PBEsol ΔSCF on r²SCAN+rVV10 geometries predicts that an O atom (in a molecule with no bond to the surface; bonded to H and C; donating an H bond to O) of intact adsorbed EtCOOH on amorphous SiO₂ with 4.1 OH groups/nm² (at a coverage of 0.69/nm²) (remark: not checked against measurements; one small patch, and a learned potential made the glass; the surface is metastable, as it has a lower form) has a core-level O 1s binding-energy shift (relative to O bonded to H and C in gaseous EtCOOH) of -0.88 eV. r2SCAN gives a Ga atom (bonded to 4 O; 3.03 Å from the defect) at interstitial H (charge +1; as a hydroxyl; nearest metals Ga at 2.3 Å, In at 2.5 Å, Ga at 2.5 Å, Zn at 2.6 Å and Ga at 2.7 Å) in amorphous InGaZnO4 (cooled at 270 K/ps) (remark: such values missed their lab check; a learned potential made the glass) a C_Q (e²qQ/h) of ⁷¹Ga of -25.0 MHz and a quadrupole asymmetry parameter η of 0.30. rev-vdW-DF2 on r²SCAN+rVV10 geometries predicts that one H2O molecule in Al₂SiO₅ in the amorphous state (remark: not checked against measurements; a learned potential made the glass; for the intact gas, which may also react with the glass) has a ΔE_sol (free gas → lowest-energy site, negative if exothermic, median over 5 cells) of -1.10 eV. r2SCAN predicts that a substitutional Te atom complexed with a substitutional As atom in c-elemental silicon (q = +1) (remark: such values missed their lab check; one k-point can split like atoms by about 0.3 eV; the frozen core may make Si's shifts 10 to 20% too large) has an initial-state Si 2p core-level shift ΔE_B with respect to the perfect crystal for the atom at 2.6 Å from the defect centre of 0.54 eV, a mean initial-state Si 2p binding energy shift of 2 atoms at 2.7 Å from the defect centre, relative to the pristine crystal of 0.53 eV, a mean initial-state Si 2p binding energy shift of 3 atoms at 3.7 Å from the defect centre, relative to the pristine crystal of 0.86 eV, a mean initial-state Si 2p binding energy shift of 2 atoms at 3.9 Å from the defect centre, relative to the pristine crystal of 0.33 eV, a mean initial-state Si 2p binding energy shift of 3 atoms at 4.3 Å from the defect centre, relative to the pristine crystal of 0.14 eV and a mean initial-state Si 2p binding energy shift of 2 atoms at 4.4 Å from the defect centre, relative to the pristine crystal of 0.37 eV. RPBE ΔSCF on r²SCAN+rVV10 geometries predicts that a C atom (bonded to H and 2 C; one of 2 alike) of intact adsorbed Mo(C6H6)2 on bare Ru(0001) (coverage 0.99 per nm²) (remark: its lab check passed, but had no case like this; partly dissociated, with a bond stretched by over 18%; at best metastable, as a reacted form is lower) has a C 1s core-level binding energy relative to E_F (calibrated against one experimental peak) of 284.28 eV. r²SCAN+rVV10//rev-vdW-DF2 gives the dissociation of SiHOC(CF₃)(CHC(CF₃)(O))* into hfac* and SiH* on the Ir(211) surface (hfac: hexafluoroacetylacetonate) (remark: the same calculation in rev-vdW-DF2 missed its lab check) a transition-state energy relative to the adsorbed reactant of 0.78 eV. rev-vdW-DF2 gives an ordered monolayer of the carboxylic acid C5H10O2 (R-COOH → RCOO* + H*, R = butyl, H* on a surface anion) on bare (001)-oriented monoclinic HfO₂ surface (packing density 2.53 molecules/nm², 2 per supercell) (remark: this kind of calculation missed its lab check; such tilts were far too large; includes a rearrangement of the surface) an average inclination of the tails to the substrate normal of 63.5 deg. HSE06-D3//r²SCAN+rVV10 predicts that HNEt2 adsorbed on β-Si3N4(0001) with 6.0 NH2 and 6.0 NH per nm² (molecularly adsorbed at 0.67 per nm²) (remark: not checked against measurements) has an adsorption energy, defined as E(adsorbate/surface) − E(surface) − E(free adsorbate) of -0.51 eV. rev-vdW-DF2 gives SiO adsorbed on Si-terminated MnP-type RhSi(011) (axes b < a < c) (remark: this method missed its lab check) an energy of adsorption (negative = exothermic) of -2.99 eV and a formation energy referenced to gas-phase H₂O, SiH₄ and H₂ of -1.68 eV. RPBE + defect scattering theory predicts that Os₂Al₃ (#139) (remark: not checked against measurements) has a residual resistivity per at.% excess Os in the dilute limit, with Os_Al antisites at the 2an Al site of 59.2 μΩ·cm. harmonic transition-state theory on rev-vdW-DF2 predicts that the reaction (MeCp)* → cyclo[C(CH2)CHCHCHCH]* + H* on Sc/Si-terminated ScSi(010) (axes c < a < b) (remark: this method missed its lab check on barriers) has a log10 of the rate constant of the forward reaction in s⁻¹ at 200 °C of 4.3, a log10 of the rate constant of the forward reaction in s⁻¹ at 300 °C of 5.8, a log10 of the rate constant of the forward reaction in s⁻¹ at 400 °C of 6.9 and a log10 of the backward rate constant in site⁻¹ s⁻¹ at 300 °C and unit coverages of 4.8. r²SCAN on r²SCAN+rVV10 geometries gives a C atom (bonded to 2 H, O and C; one of 3 alike) of gaseous triethoxoaluminium (Al(OEt)3) (isolated molecular species) a ground-state Bader charge of C of 0.55 e and a Bader charge of C with the core hole (hole charge included) of -0.54 e.